Computed values

crystal; system; theory; remark; result
gas-phase reaction MoH2Cp2 + Si(OCH3)(OSiH3)3 → MoH(CH3O)Cp2 + SiH(OSiH3)3; "second reactant: a molecular model of a methoxy group; surface modeled: silica"; transition-state theory with Eckart tunneling on ωB97M-V//ωB97X-D3(BJ); not checked against measurements; "log10(k∞/k_coll) at 100 °C -33.5; log10(k∞/k_coll) at 200 °C -28.1; log10(k∞/k_coll) at 300 °C -24.6; log10(k∞/k_coll) at 400 °C -22.1"
gas-phase abstraction pathway from Al(C2H5)3 + CF3 to Al(C2H4)(C2H5)2 + CHF3; -; transition-state theory with Eckart tunneling on ωB97M-V//ωB97X-D3(BJ); -; "log10(k∞/k_coll) at 100 °C -6.6; log10(k∞/k_coll) at 200 °C -6.4; log10(k∞/k_coll) at 300 °C -6.2; log10(k∞/k_coll) at 400 °C -6.0"
gas-phase silylation Cu(hfac)(cod) + SiH4 → Cu(SiH3)(cod) + Hhfac; Hhfac: hexafluoroacetylacetone (enol), cod: 1,5-cyclooctadiene, hfac: hexafluoroacetylacetonate; transition-state theory with Eckart tunneling on ωB97M-V//ωB97X-D3(BJ); not checked against measurements; "log10(k∞/k_coll) at 100 °C -21.4; log10(k∞/k_coll) at 200 °C -17.8; log10(k∞/k_coll) at 300 °C -15.3; log10(k∞/k_coll) at 400 °C -13.6"
the gas-phase protolysis TiI4 + HBr → TiBrI3 + HI; -; transition-state theory with Eckart tunneling on ωB97M-V//ωB97X-D3(BJ); this method missed its lab check on rates; "log10(k∞/k_coll) at 100 °C -11.2; log10(k∞/k_coll) at 200 °C -9.4; log10(k∞/k_coll) at 300 °C -8.2; log10(k∞/k_coll) at 400 °C -7.3"
gas-phase oxidative addition Ru(acac)2(CO) + N2H4 → Ru(acac)2(NH2)2(CO); acac: acetylacetonate; transition-state theory with Eckart tunneling on ωB97M-V//ωB97X-D3(BJ); "this method missed its lab check on rates; spin-contaminated; may be far slower at low pressure; the pair may be trapped as a complex"; "log10(k∞/k_coll) at 100 °C -22.6; log10(k∞/k_coll) at 200 °C -18.9; log10(k∞/k_coll) at 300 °C -16.5; log10(k∞/k_coll) at 400 °C -14.7"
ligand-exchange pathway from ZrHF3 + SiH4 to ZrH2F2 + SiH3F in the gas phase; -; transition-state theory with Eckart tunneling on ωB97M-V//ωB97X-D3(BJ); not checked against measurements; "log10(k∞/k_coll) at 100 °C -17.9; log10(k∞/k_coll) at 200 °C -15.0; log10(k∞/k_coll) at 300 °C -13.1; log10(k∞/k_coll) at 400 °C -11.7"
the gas-phase ligand exchange SiH(OCH3)3 + BH3 → SiH2(OCH3)2 + BH2OCH3; -; transition-state theory with Eckart tunneling on ωB97M-V//ωB97X-D3(BJ); "not checked against measurements; overstated, as the saddle lies below the reactants"; "log10(k∞/k_coll) at 100 °C -5.7; log10(k∞/k_coll) at 200 °C -5.7; log10(k∞/k_coll) at 300 °C -5.6; log10(k∞/k_coll) at 400 °C -5.5"
the gas-phase ligand exchange HfI4 + BCl3 → HfClI3 + BCl2I; -; transition-state theory with Eckart tunneling on ωB97M-V//ωB97X-D3(BJ); not checked against measurements; "log10(k∞/k_coll) at 100 °C -8.5; log10(k∞/k_coll) at 200 °C -7.7; log10(k∞/k_coll) at 300 °C -7.2; log10(k∞/k_coll) at 400 °C -6.9"
MoO2Br2 + CH3CH2OH → MoO2(CH3CH2O)Br + HBr (gas-phase protonolysis); -; transition-state theory with Eckart tunneling on ωB97M-V//ωB97X-D3(BJ); this method missed its lab check on rates; "log10(k∞/k_coll) at 100 °C -9.5; log10(k∞/k_coll) at 200 °C -8.8; log10(k∞/k_coll) at 300 °C -8.2; log10(k∞/k_coll) at 400 °C -7.8"
the gas-phase silylation Ni(EtCp)2 + SiH4 → Ni(EtCp)(SiH3) + EtCpH; EtCpH: 1-ethylcyclopentadiene; transition-state theory with Eckart tunneling on ωB97M-V//ωB97X-D3(BJ); not checked against measurements; "log10(k∞/k_coll) at 100 °C -27.3; log10(k∞/k_coll) at 200 °C -22.5; log10(k∞/k_coll) at 300 °C -19.3; log10(k∞/k_coll) at 400 °C -17.0"
the gas-phase reaction Hf(CH3O)3Cp + Si(OH)2(OSiH3)2 → Hf(OSi(OH)(OSiH3)2)(CH3O)2Cp + CH3OH; "second reactant: a molecular model of a geminal silanol; surface modeled: silica"; transition-state theory with Eckart tunneling on ωB97M-V//ωB97X-D3(BJ); "not checked against measurements; overstated, as the saddle lies below the reactants"; log10(k∞/k_coll) at 100 °C -2.2
ligand-exchange pathway from HfH2Cl2 + SiH4 to HfH3Cl + SiH3Cl in the gas phase; -; transition-state theory with Eckart tunneling on ωB97M-V//ωB97X-D3(BJ); not checked against measurements; "log10(k∞/k_coll) at 100 °C -19.8; log10(k∞/k_coll) at 200 °C -16.6; log10(k∞/k_coll) at 300 °C -14.5; log10(k∞/k_coll) at 400 °C -13.0"
gas-phase reaction of Ti(CH3CH(CH3)O)4 with HI to form Ti(CH3CH(CH3)O)3I and CH3CH(CH3)OH; -; transition-state theory with Eckart tunneling on ωB97M-V//ωB97X-D3(BJ); "this method missed its lab check on rates; overstated, as the saddle lies below the reactants; another path may be far faster"; "log10(k∞/k_coll) at 100 °C -1.1; log10(k∞/k_coll) at 200 °C -1.8; log10(k∞/k_coll) at 300 °C -2.3; log10(k∞/k_coll) at 400 °C -2.6"
the gas-phase abstraction Ni(dmap)2 + CH3 → Ni(CH3N(CH3)CH2C(CH3)O)(dmap) + CH4; dmap: 1-dimethylamino-2-propoxide; transition-state theory with Eckart tunneling on ωB97M-V//ωB97X-D3(BJ); not checked against measurements; "log10(k∞/k_coll) at 100 °C -6.5; log10(k∞/k_coll) at 200 °C -6.0; log10(k∞/k_coll) at 300 °C -5.5; log10(k∞/k_coll) at 400 °C -5.2"
reaction Hf(N(CH3)2)4(g) + Si2H6(g) → Hf(N(CH3)2)3(SiH3)(g) + SiH3N(CH3)2(g); -; transition-state theory with Eckart tunneling on ωB97M-V//ωB97X-D3(BJ); not checked against measurements; "log10(k∞/k_coll) at 100 °C -14.4; log10(k∞/k_coll) at 200 °C -12.8; log10(k∞/k_coll) at 300 °C -11.8; log10(k∞/k_coll) at 400 °C -11.0"
the gas-phase abstraction V(N(CH3)2)4 + CH3 → V(CH3NCH2)(N(CH3)2)3 + CH4; -; transition-state theory with Eckart tunneling on ωB97M-V//ωB97X-D3(BJ); not checked against measurements; "log10(k∞/k_coll) at 100 °C -7.5; log10(k∞/k_coll) at 200 °C -6.8; log10(k∞/k_coll) at 300 °C -6.3; log10(k∞/k_coll) at 400 °C -5.9"
SiHI2CH3 + HI → SiHI3 + CH4 (gas-phase protonolysis); -; transition-state theory with Eckart tunneling on ωB97M-V//ωB97X-D3(BJ); this method missed its lab check on rates; "log10(k∞/k_coll) at 100 °C -31.2; log10(k∞/k_coll) at 200 °C -25.5; log10(k∞/k_coll) at 300 °C -21.8; log10(k∞/k_coll) at 400 °C -19.1"
Ti(CH3)Cl3 + CH3OH → Ti(CH3O)Cl3 + CH4 (gas-phase protonolysis); -; transition-state theory with Eckart tunneling on ωB97M-V//ωB97X-D3(BJ); this method missed its lab check on rates; "log10(k∞/k_coll) at 100 °C -10.8; log10(k∞/k_coll) at 200 °C -9.8; log10(k∞/k_coll) at 300 °C -9.0; log10(k∞/k_coll) at 400 °C -8.5"
the gas-phase oxygen transfer TaHCp2 + N2O → TaH(O)Cp2 + N2; -; transition-state theory with Eckart tunneling on ωB97M-V//ωB97X-D3(BJ); "this method missed its lab check on rates; needs a change of spin, so may be far slower; another path, which needs no crossing of spins, may set the rate; overstated, as the saddle lies below the reactants; strong spin-orbit coupling is left out; a far lower saddle may exist"; "log10 per-collision reaction probability (singlet PES, HPL, 100 °C) -5.5; log10 per-collision reaction probability (singlet PES, HPL, 200 °C) -5.5; log10 per-collision reaction probability (singlet PES, HPL, 300 °C) -5.5; log10 per-collision reaction probability (singlet PES, HPL, 400 °C) -5.5"
gas-phase oxidative addition of SiH2Cl2 to RuCl2(CO)2 to form Ru(SiH2Cl)Cl3(CO)2; -; transition-state theory with Eckart tunneling on ωB97M-V//ωB97X-D3(BJ) (ωB97X-V for some structures); "this method missed its lab check on rates; a lower saddle may exist; needs a change of spin, so may be far slower; may be far slower at low pressure; a path in another spin may be far faster"; "log_10 P_rxn per collision (triplet PES, T = 100 °C, high-pressure limit) -24.9; log_10 P_rxn per collision (triplet PES, T = 200 °C, high-pressure limit) -20.7; log_10 P_rxn per collision (triplet PES, T = 300 °C, high-pressure limit) -17.9; log_10 P_rxn per collision (triplet PES, T = 400 °C, high-pressure limit) -15.9"
the gas-phase ligand exchange SiH(CH3)2(N(CH3)2) + Al(CH3)3 → Si(CH3)3(N(CH3)2) + AlH(CH3)2; -; transition-state theory with Eckart tunneling on ωB97M-V//ωB97X-D3(BJ); not checked against measurements; "log10(k∞/k_coll) at 100 °C -17.9; log10(k∞/k_coll) at 200 °C -15.8; log10(k∞/k_coll) at 300 °C -14.4; log10(k∞/k_coll) at 400 °C -13.4"
ligand-exchange pathway from SiHI2CH2CH3 + Zn(C2H5)2 to SiI2(CH2CH3)2 + ZnH(C2H5) in the gas phase; -; transition-state theory with Eckart tunneling on ωB97M-V//ωB97X-D3(BJ); not checked against measurements; "log10(k∞/k_coll) at 100 °C -22.1; log10(k∞/k_coll) at 200 °C -19.0; log10(k∞/k_coll) at 300 °C -16.9; log10(k∞/k_coll) at 400 °C -15.4"
HfFI3 + HI → HfI4 + HF (gas-phase protonolysis); -; transition-state theory with Eckart tunneling on ωB97M-V//ωB97X-D3(BJ); this method missed its lab check on rates; "log10(k∞/k_coll) at 100 °C -11.2; log10(k∞/k_coll) at 200 °C -9.8; log10(k∞/k_coll) at 300 °C -8.8; log10(k∞/k_coll) at 400 °C -8.2"
the gas-phase protolysis Ir(EtCp)(CO)2 + HCl → IrCl(CO)2 + EtCpH; EtCpH: 1-ethylcyclopentadiene; transition-state theory with Eckart tunneling on ωB97M-V//ωB97X-D3(BJ); "this method missed its lab check on rates; a lower saddle may exist"; "log10(k∞/k_coll) at 100 °C -21.6; log10(k∞/k_coll) at 200 °C -18.0; log10(k∞/k_coll) at 300 °C -15.6; log10(k∞/k_coll) at 400 °C -14.0"
the gas-phase oxidative addition Ru(cod)(CO)2 + CH3OH → RuH(CH3O)(cod)(CO)2; cod: 1,5-cyclooctadiene; transition-state theory with Eckart tunneling on ωB97M-V//ωB97X-D3(BJ); "this method missed its lab check on rates; may be far slower at low pressure"; "log10(k∞/k_coll) at 100 °C -14.0; log10(k∞/k_coll) at 200 °C -12.5; log10(k∞/k_coll) at 300 °C -11.4; log10(k∞/k_coll) at 400 °C -10.6"
insertion MoO2Br2(g) + SiHCl(g) → MoO2(SiHBrCl)Br(g); -; transition-state theory with Eckart tunneling on ωB97M-V//ωB97X-D3(BJ); "this method missed its lab check on rates; in ωB97M-V at 300 °C it's limited by collisions, so only an upper bound; overstated, as the saddle lies below the reactants; may be far slower at low pressure"; "log10(k∞/k_coll) at 100 °C 0.0; log10(k∞/k_coll) at 200 °C 0.0; log10(k∞/k_coll) at 300 °C 0.0; log10(k∞/k_coll) at 400 °C 0.0"
the gas-phase silylation SiH(N(CH3)2)3 + Si2H6 → CH3N(CH3)SiH(SiH3)N(CH3)CH3 + SiH3N(CH3)2; -; transition-state theory with Eckart tunneling on ωB97M-V//ωB97X-D3(BJ); not checked against measurements; "log10(k∞/k_coll) at 100 °C -30.2; log10(k∞/k_coll) at 200 °C -25.3; log10(k∞/k_coll) at 300 °C -22.1; log10(k∞/k_coll) at 400 °C -19.8"
gas-phase oxidative addition Ir(hfac)(CO)2 + HI → IrH(hfac)I(CO)2, hfac = 1,1,1,5,5,5-hexafluoropentane-2,4-dionate; hfac: hexafluoroacetylacetonate; transition-state theory with Eckart tunneling on ωB97M-V//ωB97X-D3(BJ); "this method missed its lab check on rates; may be far slower at low pressure"; "log10(k∞/k_coll) at 100 °C -9.0; log10(k∞/k_coll) at 200 °C -8.0; log10(k∞/k_coll) at 300 °C -7.4; log10(k∞/k_coll) at 400 °C -6.9"
Ga(C2H5)2(OH) + H2O → Ga(C2H5)(OH)2 + C2H6 (gas-phase protonolysis); -; transition-state theory with Eckart tunneling on ωB97M-V//ωB97X-D3(BJ); this method missed its lab check on rates; "log10(k∞/k_coll) at 100 °C -11.7; log10(k∞/k_coll) at 200 °C -10.3; log10(k∞/k_coll) at 300 °C -9.3; log10(k∞/k_coll) at 400 °C -8.5"
the gas-phase reaction MoCp2 + SiF(OH)(OSiH3)2 → MoH(OSiF(OSiH3)2)Cp2; "second reactant: a molecular model of a silanol beside a fluoride; surface modeled: silica"; transition-state theory with Eckart tunneling on ωB97M-V//ωB97X-D3(BJ); "not checked against measurements; needs a change of spin, so may be far slower; another path, which needs no crossing of spins, may set the rate"; "log10 per-collision reaction probability (singlet PES, HPL, 100 °C) -11.4; log10 per-collision reaction probability (singlet PES, HPL, 200 °C) -10.8; log10 per-collision reaction probability (singlet PES, HPL, 300 °C) -10.3; log10 per-collision reaction probability (singlet PES, HPL, 400 °C) -9.9"
gas-phase protolysis Pt(CH3)3Cp + CH3SH → Pt(CH3S)(CH3)2Cp + CH4; -; transition-state theory with Eckart tunneling on ωB97M-V//ωB97X-D3(BJ); this method missed its lab check on rates; "log10(k∞/k_coll) at 100 °C -26.0; log10(k∞/k_coll) at 200 °C -21.8; log10(k∞/k_coll) at 300 °C -19.0; log10(k∞/k_coll) at 400 °C -16.9"
gas-phase abstraction pathway from IrH(CO)4 + NH2 to Ir(CO)4 + NH3; -; transition-state theory with Eckart tunneling on ωB97M-V//ωB97X-D3(BJ); "not checked against measurements; overstated, as the saddle lies below the reactants; strong spin-orbit coupling is left out"; "log10(k∞/k_coll) at 100 °C -4.0; log10(k∞/k_coll) at 200 °C -3.9; log10(k∞/k_coll) at 300 °C -3.9; log10(k∞/k_coll) at 400 °C -3.8"